Computed values

[PBEsol ΔSCF on r²SCAN+rVV10 geometries] Ru(0001) surface with a 1/4 ML p(2×2) oxygen adlayer in hcp hollow sites, surface Ru atom (bonded to H, O and 9 Ru, and to As of the adsorbate; 1.0 Å below the adsorbate-free surface's top heavy atom; one of 2 alike) beside reacted AsH3 (split into As (on Ru) and 3 × H (on Ru)), θ = 0.99 nm⁻² (remark: its lab check passed, but had no case like this; other products may be lower): EB(Ru 3d5/2) (EF = 0, calibrated to one experimental line) = 280.03 eV, Ru 3d5/2 binding energy shift relative to the substrate peak = 0.04 eV